| Crystal | System | Method | Remark | Result |
|---|---|---|---|---|
| amorphous HfO₂ slab terminated by 6.7 F per nm² | reaction [C4H9S]* + Ru(tmm)(CO)3 → [C4H9S]Ru(tmm)(CO)2* + CO (Ru(tmm)(CO)3 = tricarbonyl(trimethylenemethane)ruthenium) at a full inhibitor layer of butanethiol (bound by BuSH + F* → C4H9S* + HF; 4.2 per nm²), 1.19 nm² cell, gas at 10 Pa | transition-state theory on optB88-vdW//r2SCAN+rVV10 | not checked against measurements; an unconfirmed saddle; one patch of a glass that a learned potential made; the slab has a lower form; with estimated vibrations | Arrhenius activation energy for reaction from the adsorbed state (250 °C) 2.22 eV; log10 of the first-order rate constant for reaction of the adsorbed species, in s⁻¹, at 250 °C -8.7; lg(k_rev/s⁻¹), T = 250 °C 9.3; log10 of the probability of reaction per gas-surface collision at 250 °C -18.9 |
| bare W(110) | reaction MoO2(acac)2 → MoO(acac)2* + O* (MoO2(acac)2 = bis(acetylacetonato)dioxomolybdenum) at a full inhibitor layer of (dimethylamino)trimethylsilane (bound by SiMe3(NMe2) → SiC5H14N* + ½ H2; 2.0 per nm²), 1.48 nm² cell | r2SCAN+rVV10 | not checked against measurements; the inhibitors move aside, over an unknown barrier | apparent activation energy relative to the separated reactants -2.07 eV; reaction barrier from the adsorbed state 0.58 eV; transition-state energy difference between the inhibited and uninhibited surfaces (inhibited − uninhibited, each at its best site) 4.19 eV; energy of the adsorbed products relative to the separated reactants -3.32 eV |
| low-cristobalite SiO₂(101) carrying 4.9 single (non-geminal) silanols per nm² | reaction Ru(tmm)(CO)3 → Ru(tmm)(CO)2* + CO (Ru(tmm)(CO)3 = tricarbonyl(trimethylenemethane)ruthenium) at a full inhibitor layer of (dimethylamino)trimethylsilane (bound by SiMe3(NMe2) + H* → SiC3H9* + C2H7N; 2.5 per nm²), 1.63 nm² cell, gas at 10 Pa | transition-state theory on r2SCAN+rVV10 | not checked against measurements; with estimated vibrations | base-10 logarithm of the per-site net rate in s⁻¹ at 150 °C, assuming no competing reactions -25.2; base-10 logarithm of the per-site net rate in s⁻¹ at 250 °C, assuming no competing reactions -20.4; base-10 logarithm of the per-site net rate in s⁻¹ at 350 °C, assuming no competing reactions -17.1 |
| NH-covered TiN(111) with one group on every site that the next nitrogen layer would occupy | reaction N-H* + HfCp(NMe2)3 → N-Hf(NMe2)3* + CpH (HfCp(NMe2)3 = (cyclopentadienyl)tris(dimethylamido)hafnium), 0.93 nm² cell, gas at 10 Pa | transition-state theory on r2SCAN+rVV10 | this method missed its lab check on sticking probabilities; crowded by its periodic images; with estimated vibrations | log10(A / s⁻¹) for the reaction from the adsorbed state at 250 °C 9.9; log10 of the first-order rate constant for reaction of the adsorbed species, in s⁻¹, at 250 °C -11.7 |